Computed values

gaseous MoCp2Cl, name: chlorobis(cyclopentadienyl)molybdenum by ωB97M-V//ωB97X-D3(BJ) → change in the anion's energy on relaxing from the neutral's geometry -0.30 eV
elementary step CH3NH2* + * → CH2NH2* + H* on TaSi2(10-12) with Si termination by r²SCAN+rVV10//rev-vdW-DF2 (remark: the same calculation in rev-vdW-DF2 missed its lab check) → activation barrier from the adsorbed reactant 1.38 eV, energy of the transition state relative to the gas-phase reactant 0.25 eV
c-Si, substitutional tantalum impurity, lowest formation energy configuration for each q by HSE06 → isotropic principal value of the elastic dipole (positive if it expands the crystal) (charge -1, Fermi level at the valence band top) 6.0 eV
the gas-phase dissociative ionization e⁻ + SiH2I2 → SiHI2 + H⁺ + 2 e⁻ by PBE0-D3(BJ)//ωB97X-D3(BJ) (remark: not checked against measurements) → thermochemical threshold energy at 0 K 17.11 eV
IrAl (Pm-3m, No. 221), isolated 0.64 nm thick (110) slab, 3-atomic-layer slab, ordered O adsorption on the top side at a coverage of 7.9 × 10¹⁴ atoms/cm², conduction along [001] at 300 K by RPBE on rescaled r²SCAN geometries (remark: not checked against measurements) → ballistic conductance per width (Fermi level shifted by -0.2 eV) 6.58 G₀/nm, ballistic conductance per width (Fermi level shifted by -0.1 eV) 7.03 G₀/nm, ballistic conductance per width (Fermi level shifted by +0.1 eV) 7.15 G₀/nm, ballistic conductance per width (Fermi level shifted by +0.2 eV) 7.05 G₀/nm
wurtzite GaN (P63mc), interstitial Li, with the pure elements as reservoirs by r²SCAN with HSE06 band edges (remark: a lower state may be missing; not checked against measurements) → formation energy with Fermi level in mid gap 0.25 eV, most stable charge with Fermi level in mid gap 1 e
interstitial Au in amorphous Ru37Ta37N26, relaxed from the largest voids, site-averaged by r²SCAN (remark: a learned potential made the glass) → Bader charge of Au (at the easiest hop's saddle) -0.92 e, Bader volume of Au (at the easiest hop's saddle) 20.9 Å³, magnetic moment of Au (at the easiest hop's saddle) 0.0 μB, distance from Au to its nearest atom (at the easiest hop's saddle) 2.44 Å
reaction 2 Ir(EtCp)(cod)(g) + 9 Al(N(CH3)2)3(g) → Ir2Al9(s) + 27 CH3NCH2(g) + 15 C2H4(g) + 9/2 H2(g), cod: 1,5-cyclooctadiene by optB88-vdW//rev-vdW-DF2 (remark: this method missed its lab check, putting depositions too far uphill) → electronic reaction energy 38.53 eV, reaction free energy with each gas at 1 bar (200 °C) 6.47 eV, reaction free energy with each gas at 1 bar (300 °C) 0.64 eV, reaction free energy with each gas at 1 bar (400 °C) -5.17 eV
alpha-cristobalite SiO2 (101) surface carrying 4.9 × 10¹⁴ single silanols/cm², band of the O-H stretch of OH bonded to Si (one mode per cell) at the reacting site after the step O-HfCl3* + N2H4 → O-HfCl2(NHNH2)* + HCl (earlier: HfCl4 binds at O-H and loses Cl as HCl), 1.6 nm² supercell by PBEsol (remark: not checked against measurements; the product may have lower forms; rough, from few k-points) → infrared intensity (per cell, summed over both in-plane directions) 370 km/mol
amorphous In-Ga-Zn oxide (In:Ga:Zn = 5:1:6), O atom (neighbours Zn at 1.91 Å (which has 4 O), In at 2.06 Å (5 O), In at 2.20 Å (6 O), Zn at 2.26 Å (5 O)), defect-free, quenched sample 2, 1 eV broadening, energy scale calibrated to ZnO's measured peak by r²SCAN with a full core hole (remark: not checked against measurements; a learned potential made the glass) → peak cross-section of the O K-edge absorption (1st of 3 peaks) 0.82 Mb, peak cross-section of the O K-edge absorption (2nd of 3 peaks) 0.73 Mb, peak cross-section of the O K-edge absorption (3rd of 3 peaks) 0.65 Mb
elementary step cyclo[CH2CH2CH2CHCHCH]* → 1,3-CHD* + H* over Ir(111), chd: 1,3-cyclohexadiene by optB88-vdW//rev-vdW-DF2 (remark: not checked against measurements) → reaction energy (each species adsorbed separately) -0.21 eV
CH3NH2* → CH2NH2* + H* on Co/Si-terminated CoSi2(110) by rev-vdW-DF2 → C-H distance in the transition state (breaking bond) 1.54 Å, magnitude of the transition state's imaginary frequency (rigid slab) 840 cm-1, net Bader charge on the adsorbate in the transition state -0.36 e, zero-point correction to the forward barrier -0.15 eV
bulk InF3 (R-3c), etch reaction InF3(s) + 2 HBr(g) → InFBr2(g) + 2 HF(g) by HSE06-D3(BJ)//r²SCAN+rVV10 (remark: only r2SCAN+rVV10 has a lab check's verdict) → overall reaction energy per atom removed 1.42 eV
TiP2 (Pnma, No. 62), r2SCAN-relaxed structure, b < a < c by PBEsol → mean Fermi velocity 3.63 ×10⁵ m/s
Ta_5 on clean tetragonal W2N(001) (β-Mo2N structure), most stable structure located, not reacted with the substrate by PBEsol (remark: the same calculation in r2SCAN+rVV10 missed its lab check; rests on an intact structure that is metastable against reacting with the surface; the surface is metastable, as it has a lower form) → binding energy per atom against isolated adatoms (positive if bound) 0.78 eV, energy to detach one atom as an isolated adatom 0.95 eV, energy per atom relative to the bulk metal 0.82 eV, binding energy per atom against free atoms (positive if bound) 8.11 eV, energy to split into adsorbed clusters of 3 and 2 atoms 1.95 eV
polar orthorhombic (Pca21) Hf0.5Zr0.5O2 with Si on 6.25% of the cation sites and uncompensated vacancies on 1.56% of the O sites, stress-free, one quasi-random Hf15Zr15Si2O63 cell by r²SCAN (remark: not checked against measurements; the polar phase is strongly distorted) → mean static permittivity (at fixed strain) 26.8, mean optical permittivity 4.84, static permittivity along the long axis a (at fixed strain) 19.4, static permittivity along b (at fixed strain) 28.7, static permittivity along the polar axis c (at fixed strain) 32.1